Computed values

Calculations on holes in KBrF6 (R-3m) with r2SCAN + spin-orbit coupling yield a Seebeck coefficient at 600 K and a carrier concentration of 1e+18 cm⁻³ of 791 uV/K, a Seebeck coefficient at 600 K and a carrier concentration of 1e+19 cm⁻³ of 593 uV/K, a Seebeck coefficient at 600 K and a carrier concentration of 1e+20 cm⁻³ of 395 uV/K and a Seebeck coefficient at 600 K and a carrier concentration of 1e+21 cm⁻³ of 201 uV/K. With HSE06 + spin-orbit coupling, we obtain for p-type transport in barite-type potassium perchlorate (remark: The holes are so heavy that they may hop rather than move in bands, which the calculation assumes) a Seebeck coefficient at 600 K and a carrier concentration of 1e+18 cm⁻³ of 880 uV/K, a Seebeck coefficient at 600 K and a carrier concentration of 1e+19 cm⁻³ of 681 uV/K, a Seebeck coefficient at 600 K and a carrier concentration of 1e+20 cm⁻³ of 483 uV/K and a Seebeck coefficient at 600 K and a carrier concentration of 1e+21 cm⁻³ of 286 uV/K. With r2SCAN + spin-orbit coupling, we obtain for conduction electrons in cubic Bi12SnO20 (I23) a Seebeck coefficient at 600 K and a carrier concentration of 1e+18 cm⁻³ of -632 uV/K, a Seebeck coefficient at 600 K and a carrier concentration of 1e+19 cm⁻³ of -434 uV/K, a Seebeck coefficient at 600 K and a carrier concentration of 1e+20 cm⁻³ of -241 uV/K and a Seebeck coefficient at 600 K and a carrier concentration of 1e+21 cm⁻³ of -78 uV/K. With DFT-HSE06, we obtain for electrons in RbHoS2 (R-3m) a Seebeck coefficient at 600 K and a carrier concentration of 1e+18 cm⁻³ of -616 uV/K, a Seebeck coefficient at 600 K and a carrier concentration of 1e+19 cm⁻³ of -419 uV/K, a Seebeck coefficient at 600 K and a carrier concentration of 1e+20 cm⁻³ of -227 uV/K and a Seebeck coefficient at 600 K and a carrier concentration of 1e+21 cm⁻³ of -78 uV/K. Calculations on p-type transport in monoclinic Pd(SO4)2 (C2/m) with r2SCAN + spin-orbit coupling (remark: The undoped crystal's own electrons and holes change the coefficient by 10 μV/K or more up to 10¹⁸ per cm³ at 900 K, and the second set's often at heavier doping and lower temperature too. Those values hang on the gap, and on giving electrons and holes the same relaxation time. r2SCAN usually makes a gap too narrow. HSE06 gives these bands a gap of 2.83 eV; The holes are so heavy that they may hop rather than move in bands, which the calculation assumes) yield a Seebeck coefficient at 600 K and a carrier concentration of 1e+18 cm⁻³ of 828 uV/K, a Seebeck coefficient at 600 K and a carrier concentration of 1e+19 cm⁻³ of 630 uV/K, a Seebeck coefficient at 600 K and a carrier concentration of 1e+20 cm⁻³ of 431 uV/K and a Seebeck coefficient at 600 K and a carrier concentration of 1e+21 cm⁻³ of 228 uV/K. Calculations on p-type transport in NaCl-type lutetium bismuthide with HSE06 + spin-orbit coupling yield a Seebeck coefficient at 600 K and a carrier concentration of 1e+18 cm⁻³ of -14 uV/K, a Seebeck coefficient at 600 K and a carrier concentration of 1e+19 cm⁻³ of -14 uV/K, a Seebeck coefficient at 600 K and a carrier concentration of 1e+20 cm⁻³ of -13 uV/K and a Seebeck coefficient at 600 K and a carrier concentration of 1e+21 cm⁻³ of -1 uV/K. Calculations on electrons in LaF3 (P63/mmc) with r2SCAN + spin-orbit coupling (remark: The electrons are so heavy that they may hop rather than move in bands, which the calculation assumes) yield a Seebeck coefficient at 600 K and a carrier concentration of 1e+18 cm⁻³ of -938 uV/K, a Seebeck coefficient at 600 K and a carrier concentration of 1e+19 cm⁻³ of -740 uV/K, a Seebeck coefficient at 600 K and a carrier concentration of 1e+20 cm⁻³ of -541 uV/K and a Seebeck coefficient at 600 K and a carrier concentration of 1e+21 cm⁻³ of -343 uV/K. Calculations on conduction electrons in rhombohedral TlYS2 (R-3m) with r2SCAN + spin-orbit coupling yield a Seebeck coefficient at 600 K and a carrier concentration of 1e+18 cm⁻³ of -696 uV/K, a Seebeck coefficient at 600 K and a carrier concentration of 1e+19 cm⁻³ of -498 uV/K, a Seebeck coefficient at 600 K and a carrier concentration of 1e+20 cm⁻³ of -302 uV/K and a Seebeck coefficient at 600 K and a carrier concentration of 1e+21 cm⁻³ of -125 uV/K.